{"compound": "Pb2SSe", "space_group": "I41/amd", "system": "(110) surface, 8.5 Å film", "method": "DFT (PBEsol)", "ionization energy [eV]": 4.67}
{"compound": "In2Ga3AsSb4", "space_group": "Imm2", "system": "(100) surface, 6.6 Å film", "method": "WC", "ionization energy [eV]": 4.47}
{"compound": "CsYCdBr6", "space_group": "P312", "system": "(11-20) surface, 3.6 Å film", "method": "hybrid DFT (HSE06)", "ionization energy [eV]": 7.26}
{"compound": "CsLaSTe", "space_group": "R3m", "system": "(11-20) face, 11.2 Å thick film", "method": "optB88-vdW", "ionization energy [eV]": 3.96}
{"compound": "silver zinc phosphate", "space_group": "I-4", "system": "(100) face, 12.8 Å thick film", "method": "SCAN+rVV10", "ionization energy [eV]": 7.17}
{"compound": "silver aluminate", "space_group": "I-42d", "system": "(110) face, 10.5 Å thick film", "method": "r2SCAN+D3(BJ)", "ionization energy [eV]": 6.04}
{"compound": "CaGa2SiN4", "space_group": "I-42m", "system": "(100) face, 4.9 Å thick film", "method": "DFT (PBEsol)", "ionization energy [eV]": 4.94}
{"compound": "SnPS3", "space_group": "R-3", "system": "sheet, 3 ML", "method": "r2SCAN+rVV10", "ionization energy [eV]": 5.85}
{"compound": "MgCd2S2Se", "space_group": "Imm2", "system": "(100) face, 8.3 Å thick film", "method": "HISS", "ionization energy [eV]": 7.08}
{"compound": "SrZnSi", "space_group": "P63/mmc", "system": "(11-20) face, 8.5 Å thick film", "method": "TASK", "ionization energy [eV]": 3.35}
{"compound": "Li2YO6I", "space_group": "R-3", "system": "(11-20) face, 7.7 Å thick film", "method": "DFT (PBEsol)", "ionization energy [eV]": 6.35}
{"compound": "ZnNbF6", "space_group": "R-3", "system": "(11-20) face, 10.5 Å thick film", "method": "hybrid DFT (HSE06)", "ionization energy [eV]": 4.43}
{"compound": "Rb2Se5", "space_group": "C2/m", "system": "(010) face, 17.0 Å thick film", "method": "WC", "ionization energy [eV]": 4.33}
{"compound": "Bi2SSeI2", "space_group": "Pm", "system": "sheet, 1 ML", "method": "DFT-LDA", "remark": "doubtful", "ionization energy [eV]": 6.27}
{"compound": "IrBiTe", "space_group": "P213", "system": "(001) surface, 6.5 Å film", "method": "TASK", "ionization energy [eV]": 4.56}
{"compound": "hafnium oxide", "space_group": "C2/m", "system": "(100) face, 7.7 Å thick film", "method": "DFT (r2SCAN)", "ionization energy [eV]": 7.33}
{"compound": "ZnWO4", "system": "(001) film, about 8 Å thick ({101} on the underlying tetragonal axes), with Se for the outermost O", "method": "DFT (r2SCAN)", "ionization energy [eV]": 5.98}
{"compound": "ordered MoSe1.5Te0.5", "system": "neutral selenium-on-tellurium antisite in a sheet, periodic cell with 36 atoms", "method": "DFT (r2SCAN)", "remark": "doubtful", "ionization energy [eV]": 5.64}
{"compound": "K2TlVSe4", "space_group": "I-42m", "system": "(001) face, 15.3 Å thick film", "method": "hybrid DFT (HSE06)", "ionization energy [eV]": 5.92}
{"compound": "indium dibromide", "space_group": "Pnna", "system": "(001) face, 15.5 Å thick film", "method": "MS1", "ionization energy [eV]": 6.80}
{"compound": "Rb2MoO2S2", "space_group": "C2/c", "system": "(001) surface, 8.4 Å film", "method": "r2SCAN+SOC", "ionization energy [eV]": 5.93}
{"compound": "VTaO4", "space_group": "P21/c", "system": "(010) face, 7.0 Å thick film", "method": "DFT (r2SCAN)", "ionization energy [eV]": 5.77}
{"compound": "Ga6Te4SeS", "system": "sheet", "method": "BEEF-vdW", "remark": "doubtful", "ionization energy [eV]": 5.59}
{"compound": "magnesium sulfate", "space_group": "I-4", "system": "(100) face, 10.4 Å thick film", "method": "MS-PBEl", "ionization energy [eV]": 8.24}